Calculated properties

[r²SCAN] tetragonal V5Cr3 [P4/mmm, tetragonal] (remark: doubtful: two programs disagree under PBEsol): reflectance at 589 nm = 57.48 %, refractive index at 589 nm = 3.975, extinction coefficient at 589 nm = 3.555, refractive index at 193 nm = 0.590, extinction coefficient at 193 nm = 2.425